{"compound": "(11-20) trigonal ordered Sr0.5Ca0.5CuP surface", "space_group": "P-3m1, No. 164", "system": "6.0 Å thick layer", "method": "N12", "E_vac − E_CBM [eV]": 3.01}
{"compound": "cubic Zr4O (zirconium oxide)", "space_group": "Pm-3m, No. 221", "system": "neutral V_Zr center (12-fold site), calculated in a cell of 40 atoms", "method": "AM05", "average DOS within approximately ±0.4 eV of the Fermi level [states/eV per atom]": 0.890}
{"compound": "(110) cubic Ta-Pt-Cu-Zn compound TaPtCuZn surface", "space_group": "F-43m, No. 216", "system": "13.0 Å thick layer", "method": "DFT-PBEsol", "γ_surf [J/m^2]": 2.05}
{"compound": "Ca3Al2O6", "space_group": "I4/mmm", "system": "(101) surface, 10.8 Å film", "method": "DFT-PBEsol", "ionisation energy [eV]": 4.88}
{"compound": "Zn3CdSTe3", "space_group": "R3m", "method": "PBE0", "theoretical band gap [eV]": 2.33}
{"compound": "LaCuCoP2", "space_group": "I-4m2", "method": "MACE-MPA-0 (machine-learned potential)", "remark": "doubtful: it relaxed to a cell whose proportions differ from the given one's by over 8%; without LO-TO splitting", "ω_max(Γ) [cm⁻¹]": 283}
{"compound": "IrNi5", "space_group": "Amm2", "method": "DFT-PBEsol", "magnetic moment per atom [Bohr magnetons per atom]": 0.59}
{"compound": "orthorhombic Zn2NI", "space_group": "Pnma, No. 62", "system": "Te_I center, on 1 of 8 sublattice sites", "method": "hybrid DFT (HSE06)", "theoretical largest energy gap near the Fermi level [eV]": 1.274, "theoretical energy of the lowest unoccupied state relative to the highest occupied state [eV]": 1.274, "total magnetization of the cell [Bohr magnetons]": 1, "maximum site-projected spin moment [Bohr magnetons]": 0.437}